Simulation summary

We ran PET-MAD-S 1.6 (machine-learned potential) on MnP-type IrSi (Pnma) and found that its enthalpy of formation is -0.74 eV atom⁻¹. Measurements on it find a formation enthalpy of -133.89 kJ/mol.
When Ga2Cu2Se3Te (C2) is calculated with r²SCAN+D4, the enthalpy of formation is -0.49 eV atom⁻¹.
We ran PET-MAD-S 1.6 (machine-learned potential) on Pt3RhSc3 (R-3) and found that its enthalpy of formation is -1.21 eV atom⁻¹.
We ran PBEsol on GaCd2LiSe2S2 (Fmm2) and found that its enthalpy of formation is -0.78 eV atom⁻¹.